## IrSi (iridium monosilicide) [Pnma, no. 62], Zn at an interstitial site
PBEsol on r2SCAN geometries results
remark: not checked against measurements
solution energy (against bulk Zn): 2.20 eV